DFT results

When VWFe (I4mm) is calculated with r²SCAN, the maximum local magnetic moment is 2.27 μ_B, the magnetization is 0.35 T, the absolute DOS spin polarization at E_F is 51 % and the energy change from FM to the most stable non-FM ordering is 7 meV per magnetic atom. When Ca3InGeI5 (P3m1) is calculated with optB86b-vdW, the net magnetization is 0.00 μB per atom. We ran r²SCAN on HBO2 (P31) and found that its formation enthalpy is -1.91 eV/atom. In the lab, HBO2 (phase not stated) shows a formation enthalpy of -794.25 kJ/mol, or -2.058 eV/atom (298.15 K). We ran r²SCAN+rVV10 on Li4AuGa (I4/mcm) (no spin) and found that its V/N is 17.8 Å^3/atom.